According to PBEsol on HSE06 geometries, the Al–F complex (Al_{Ga}–F_{i}) in wurtzite gallium(III) nitride (charge 0, spin 1/2, about Cs symmetry, nucleus: Ga with 4 N at 1.88 to 1.95 Å, 1.88 Å from the atom with the most spin) (remark: this charge is never the stable one) has a quadrupole coupling eQVzz/h of ⁶⁹Ga of 18.3 MHz and a net spin on the atom (in its Voronoi cell) of -0.001 electrons. At the DFT-HSE06 level, fluorine interstitial in a-InGaZnO4 (remark: a learned potential made the glass; not checked against measurements; a lower hop is often missed; one hop doesn't show how mobile it is) shows a standard deviation over sites of the lowest single-hop barrier (charge -1, F moves to another place) of 0.38 eV. At the DFT-r2SCAN level, antipolar ZrO2, orthorhombic, SG 61 (Pbca) (in-plane cell vectors of the polar phase's (011) plane scaled by +1% biaxial strain, own orientation of lowest energy) (remark: not checked against measurements) shows a shortest edge of the pseudocubic cell of 5.044 Å, a middle edge of the pseudocubic cell of 5.107 Å and a longest edge of the pseudocubic cell of 5.339 Å. At the HSE06 ΔSCF on r²SCAN+rVV10 geometries level, a surface Al atom (bonded to F and 3 N; 1.7 Å below the adsorbate-free surface's top heavy atom; one of 5 alike) beside intact adsorbed SiH2Cl2 on F-covered AlN(0001) (3 F per 4 topmost Al) (adsorbate coverage of 1.00 per nm²) (remark: its lab check passed, but had no case like this; the slab has an unscreened polarization field; the slab's own field lowers the top's lines by roughly 0.55 eV against the substrate's; at best metastable, as a reacted form is lower; a bond of the surface opens) shows a core-level Al 2p3/2 binding-energy shift (relative to the substrate's own line) of -0.37 eV. According to rev-vdW-DF2, an ordered monolayer of the thiol C12H23F3S (R-SH → RS* + ½ H2, R = 12,12,12-trifluorododecyl) on unmodified platinum (111) (4.28 × 10¹⁴ molecules/cm², 2 per cell) (remark: this kind of calculation missed its lab check; such changes were mostly too negative) has a change in work function on coating of -0.50 eV. At the DFT-r2SCAN level, ZnTe:I (F-43m, [I] = 1.1×10²¹ cm⁻³, 6.25% of the Te sublattice) (ordered neutral dopants, lattice constants fixed at pristine r2SCAN+rVV10 values) (remark: not checked against measurements) shows a change from spin-orbit coupling in the Fermi level's depth in the band (undoped host with as many electrons in rigid bands) of -0.004 eV. According to DFT-r2SCAN, phosphorus solute at the Σ11[1-10](113) symmetrical tilt grain boundary in face-centered cubic silver (1 solute atom per 0.70 nm²) (remark: not checked against measurements) has a free-surface segregation energy from a substitutional site in bulk Ag (negative if bound) (solute at its most stable site on either fracture surface) of -0.78 eV. At the LAK on r²SCAN geometries level, a Zn atom (bonded to 4 O; 3.04 Å from the defect) at interstitial H (charge -1; as a hydroxyl; nearest metals Zn at 2.3 Å, Zn at 2.5 Å, Zn at 2.8 Å, Zn at 3.0 Å and Zn at 3.4 Å) in amorphous gallium-zinc oxide (1:5 Ga:Zn) (remark: such values missed their lab check; a learned potential made the glass; metals trap two of the electrons, and in HSE06 such forms are almost never as stable as charge +1; includes a lasting rearrangement of the glass) shows a quadrupole coupling C_Q of ⁶⁷Zn of 21.7 MHz. At the ωB97X-D3(BJ) level, gaseous Pt(CO)2(py)⁻ (doublet, in loosely held pieces, anion of: dicarbonyl(pyridine)platinum) shows a Hirshfeld charge on the Pt atom of -0.20 e and a Hirshfeld spin population on the Pt atom of 0.12. At the PBE0-D3(BJ)/SMD//B3LYP-D4 with no outer waters level, the aqueous conversion of [Ge(HPO4)(H2PO4)(OH)3(H2O)]²⁻ (octahedral, singlet, ligand bound by 2 phosphoryl O, protonated at phosphoryl O ×3) to [Ge(HPO4)2(OH)2]²⁻ (tetrahedral, singlet, ligand bound by 2 phosphoryl O, protonated at phosphoryl O ×2) (balanced by liquid water; ligand, in any protonation state: phosphate) (remark: not checked against measurements) shows a standard Gibbs energy change at 25 °C of -20.2 kJ/mol. At the DFT-HSE06 level, the B–K complex (B_{Si}–K_{i}) in α-quartz silicon dioxide (charge +1, spin 1/2, about C1 symmetry, nucleus: Si with 4 O at 1.60 to 1.62 Å, 3.78 Å from the atom with the most spin) (remark: the isotropic part lacks core polarization) shows a principal ²⁹Si hyperfine value (smallest in size) of 1.73 MHz, a principal ²⁹Si hyperfine value (middle in size) of 2.68 MHz and a principal ²⁹Si hyperfine value (largest in size) of 2.95 MHz. At the r²SCAN with HSE06 band edges level, substitutional Er on the Mg site (Er_{Mg}) in ordered Mg0.5Zn0.5O (Pmc21) (ordered alloy, chemical potentials referenced to the elemental phases) (remark: the guest's 4f shell is frozen; not checked against measurements) shows a formation energy with Fermi level in mid gap of -2.29 eV and a most stable charge with Fermi level in mid gap of 1 e. At the r²SCAN-D4//ωB97X-D3(BJ) level, the exit-channel complex of the gas-phase silylation Ti(CH3CH(CH3)O)4 + SiH4 ⟶ Ti(CH3CH(CH3)O)3(SiH3) + CH3CH(CH3)OH (total electron spin 0) (remark: not checked against measurements) shows an enthalpy at 298 K relative to the separated reactants of 105.4 kJ/mol. According to DFT-PBEsol, Sn at the coincidence-site interface formed by Ru(0001) and 3C-SiC(111) with Si termination (area per solute 0.76 nm², supercell with 4:3 surface cells, rotation angle 30°, in-plane strains in SiC of 1.4% and 1.4%) (remark: the same calculation in r2SCAN missed its lab check; an idealized interface, with no sites tried inside the SiC) has a Rice-Wang change in the work of separation per solute atom (negative if embrittling) (solute on the Ru fracture surface) of -1.77 eV. According to HSE06 on r²SCAN geometries, a Zn atom (bonded to 4 O; 3.23 Å from the defect) at an O vacancy (charge +2; the missing O was bonded to 1 In and 2 Zn; nearest metals Zn at 2.0 Å, Zn at 2.1 Å, In at 2.3 Å, Zn at 3.2 Å and In at 3.6 Å) in amorphous indium-zinc oxide (5:1 In:Zn) (remark: such values missed their lab check; a learned potential made the glass) has a quadrupole coupling C_Q of ⁶⁷Zn of 13.5 MHz. At the DFT-r2SCAN level, interstitial F in amorphous Ga2O3 (charge -1, as a fluoride ion, with F bonded to Ga at 1.86 Å, Ga at 1.99 Å) (remark: a learned potential made the glass) shows a highest harmonic wavenumber of the defect's atoms, with the host held of 495 cm-1 and a Bader charge of that F of -0.78 e. At the r²SCAN + one-dimensional multiphonon theory with HSE06 coupling level, O on As's site next to interstitial H in zinc-blende GaAs (F-43m) (net spin 1 μB at charge +1 and 0 μB at charge 0, in a metastable form at charge 0) (remark: one charge is never the lowest (negative U); it has rearranged away from the named sites; one vibration describes it poorly; other routes probably dominate; such values missed their lab check badly, and real capture can be far faster) shows a direct multiphonon capture cross-section at 300 K (electron capture at charge +1) of 2.5e-15 cm². According to B3LYP-D4/C-PCM, the cleavage of the Zn–O bond in the Zn(OH)(H2O)2–OZn(OH)(H2O)2 cluster (a model of In, Ga, Zn or Sn oxide, e.g. IGZO or ITO) by aqueous H2PO4⁻ (microsolvated by 3 extra waters, 1 mol/L etchant, metal binds the entering ligand first) (remark: this method missed its lab check; the metal has fewer neighbors than in many solids, so may react far more easily than its film; the metal may hold too few waters; ωB97M-V's barriers on metals are below measured ones; forms with a further bridge, which can be much lower, were left out) has a Gibbs energy rise at 25 °C (between the two points that set ωB97M-V's barrier) of 19.6 kJ/mol. At the PBEsol ΔSCF on r²SCAN geometries level, the Cl–P complex (Cl_{C}–P_{C}) in 4H-carborundum (4H polytype, charge 0, on the C site with 4 Si at 1.88 to 1.90 Å and the C site with 4 Si at 1.89 Å, atom: Si with 2 C at 1.81 Å, 1 P at 2.10 Å and 2 Si at 2.42 to 2.43 Å, 2.1 Å from the defect) (remark: such values missed their lab check; the frozen core may make Si's shifts 10 to 20% too large) shows a core-level Si 2p binding-energy shift (relative to the same site in the perfect crystal) of -1.07 eV and a core-level Si 2p binding-energy shift (relative to the mean over Si's sites in the perfect crystal) of -1.05 eV. According to r²SCAN+rVV10//rev-vdW-DF2, CH3O adsorbed on Mo(110) with an O precoverage of 8.0 nm⁻² (cell cross-section 1.12 nm^2) (remark: the same calculation in rev-vdW-DF2 missed its lab check on clean surfaces) has a formation energy (against CH4(g), H2O(g) and H2(g)) of -0.58 eV and a change in adsorption energy from the clean surface (positive if weaker) of -0.01 eV. According to DD-r²SCAN, the C–N complex (C_{Si}–N_{i}) in diamond cubic elemental silicon (total spin moment of 1 μB in the 0 charge state and 0 μB in the -1 charge state) has a transition level above valence band (0/-1) of 0.98 eV and a transition level below conduction band (0/-1) of 0.17 eV. At the DFT-r2SCAN level, lattice diffusion of Mg in fcc Rh (remark: this method missed its lab check) shows an energy of the substitutional Mg above the most stable state of Mg there of 0.00 eV and an energy of the pair of substitutional Mg and a vacancy on Rh sites above the most stable state of Mg there of 1.74 eV. According to LAK on r²SCAN geometries, an O atom (bonded to 4 Ga at 1.88 to 2.14 Å) in amorphous gallium-zinc oxide (5:1 Ga:Zn) (non-defective cell, melt-quench realization 7) (remark: such values missed their lab check; a learned potential made the glass) has a quadrupole coupling C_Q of ¹⁷O of -1.73 MHz. At the DFT-PBEsol level, a single W adatom on graphene under 1.5% of biaxial tension (remark: the same calculation in r2SCAN+rVV10 missed its lab check on barriers; assumes that the spin changes freely along the path; functionals disagree on its spin) shows a hopping diffusion barrier in the easiest direction of 0.397 eV. According to PBEsol on HSE06 geometries, interstitial Ag in alpha-Al2O3 (R-3c) (charge 0, spin 1/2, about C3 symmetry, nucleus: Al with 3 O at 1.78 Å and 1 Ag at 2.17 Å, with the most spin) (remark: this charge is never the stable one) has a quadrupole coupling eQVzz/h of ²⁷Al of -15.4 MHz and a net spin on the atom (in its Voronoi cell) of 0.246 electrons. At the rev-vdW-DF2 level, an ordered monolayer of the alcohol C10H5F17O (R-OH → RO* + H*, R = 1H,1H,2H,2H-perfluorodecyl, H* on a surface anion) on unpassivated (110) face of rutile-structured GeO2 (2.8 × 10¹⁴ molecules/cm², 1 per cell) (remark: not checked against measurements; sensitive to the slab's thickness) shows a reaction energy per molecule (from the uncoated surface and the gas, negative if favourable) of -2.11 eV and a reaction energy per area (from the uncoated surface and the gas, negative if favourable) of -5.9 eV/nm². According to TASK on r²SCAN geometries, Te-substituted GaAlAs2 (P-4m2, 1.56% of As atoms replaced, dopant density 3.4×10²⁰ cm⁻³) (neutral dopants arranged periodically in an ordered alloy, fixed undoped r2SCAN cell, without spin-orbit interaction) (remark: the same calculation in HSE06 missed its lab check; the sampled k-points may miss some valleys) has a Fermi level above the valence band edge of 2.345 eV, an optical effective mass of the electrons of 0.282 m_e and a unscreened plasma energy of 1.29 eV. According to rev-vdW-DF2//r²SCAN+rVV10, the ligand transfer F* + SiCl2(CH3)2 → Cl* + SiFCl(CH3)2, which hands Cl to a top Hf atom (originally bonded to 6 F) on amorphous HfOF2 (1.39 nm^2 surface supercell) (remark: r2SCAN+rVV10 missed its lab check on barriers; one site of one small amorphous model; the barrier may be largely the molecule's release from another site) has an activation barrier (from the adsorbed state) of 0.94 eV, a transition-state energy (relative to the separated reactants) of 0.24 eV and a reverse barrier (from the adsorbed products) of 0.78 eV. According to DFT-HSE06, O interstitial near the interface of SiO2 and Si0.75Ge0.25(001) strained to Si (d = 0.1 Å from interface 1 into Si0.75Ge0.25, q = 0: 2 Si neighbours, q = -2: 2 Si neighbours) (remark: one site in one model; one charge is only metastable; its rebonding leaves an atom further out short of a bond; this method missed its lab check; includes rebonding) has a mass-weighted displacement ΔQ between the charge states (0/-2) of 13.1 amu^½ Å. At the DFT-r2SCAN level, B migration by the interstitial mechanism in TiSi2 (Cmcm) (on the way B takes a site of Si and pushes that atom out) (remark: not checked against measurements; one hop wasn't confirmed by a DFT saddle, so a barrier may be higher; reaching this path from the most stable site may cost more) shows a migration barrier for diffusion along [001] (without zero-point energy) of 1.37 eV and a migration barrier for diffusion along [001] (with zero-point energy) of 1.33 eV. According to DFT-r2SCAN, Cl on O's site in amorphous In-Ga-Zn oxide (In:Ga:Zn = 1:4:1) (remark: a learned potential made the glass; not checked against measurements; some of its traps are shallow in r2SCAN, and may ionise in a larger cell) has a standard deviation over sites of the transition level (+1/-1) of 0.28 eV. At the HSE06 on r²SCAN geometries level, B-site In at the 90° As-core Shockley partial in boron monoarsenide (F-43m) (Burgers vector 1/6⟨112⟩, line along ⟨110⟩, glide plane (111), core structure: glide set, with the double-period reconstruction, one defect per 13.5 Å of line) (remark: the same calculation in r2SCAN missed its lab check in Si; the core shifts or is rebuilt, so it depends on the defects' spacing) shows a binding energy to the dislocation (positive if they attract, charge 0) of 1.93 eV.